Calculated properties

Within DFT (r2SCAN), C49-TiSi2 on N-terminated diamond(111) is found to have an interface energy of 4.18 J/m². Ru2Si on Si(111), with segregated P was studied in DFT (r2SCAN), where its interface energy equals 0.09 J/m². Within DFT (r2SCAN), a film of TiSi$_{2}$ on InAlAs$_{2}$(001) is found to have an interface energy of 1.29 J/m². PdSi on AlGaAs2(001) was studied in DFT (r2SCAN), where its interface energy equals 0.88 J/m². Within DFT (r2SCAN), VH2 on GaN(000-1) is found to have an interface energy of 1.33 J/m². a film of Hf$_{5}$Ge$_{3}$ on AlGaAs$_{2}$(110) was studied in DFT (r2SCAN), where its interface energy equals 0.33 J/m². Within DFT (r2SCAN), a film of Re$_{3}$B on CdZnTe$_{2}$(110) is found to have an interface energy of 1.98 J/m². Rh2Si on Si(001), with segregated Be was studied in DFT (r2SCAN), where its interface energy equals 0.30 J/m². a film of Nb on ZnSe(110) was studied in DFT (r2SCAN), where its interface energy equals -0.06 J/m². a film of NiSi on Si(111), with segregated Ga was studied in DFT (r2SCAN), where its interface energy equals 1.13 J/m². a film of Er$_{3}$Si$_{5}$ on Si(100), with segregated Ba was studied in DFT (r2SCAN), where its interface energy equals 0.68 J/m². Within DFT (r2SCAN), Pd3Sn on 4H-SiC(0001) is found to have an interface energy of 0.95 J/m². Within DFT (r2SCAN), a film of ZrH on GaSb(100) is found to have an interface energy of -0.02 J/m². Within DFT (r2SCAN), a film of TaPd$_{3}$ on O-terminated diamond(110) is found to have an interface energy of 0.65 J/m². Within DFT (r2SCAN), a film of WNi$_{4}$ on diamond(100) is found to have an interface energy of 3.02 J/m². Within DFT (r2SCAN), a film of IrSn on Si(100) is found to have an interface energy of -0.17 J/m². Within DFT (r2SCAN), a film of Er on SiGe(110) is found to have an interface energy of -1.86 J/m². YGa2 on Cd2SeTe(001) was studied in DFT (r2SCAN), where its interface energy equals -0.20 J/m². Within DFT (r2SCAN), a film of Mo on AlGaSb$_{2}$(110) is found to have an interface energy of 0.83 J/m². Within DFT (r2SCAN), a film of ScGa$_{2}$ on 3C-SiC(100) is found to have an interface energy of 1.75 J/m². Within DFT (r2SCAN), TaC on diamond(111) is found to have an interface energy of 3.83 J/m². Ta2C on O-terminated diamond(001) was studied in DFT (r2SCAN), where its interface energy equals -3.49 J/m². Within DFT (r2SCAN), a film of Pd on AlGaN$_{2}$(10$\bar{1}$0) is found to have an interface energy of 1.41 J/m². NbSn2 on GaN(000-1) was studied in DFT (r2SCAN), where its interface energy equals 1.38 J/m².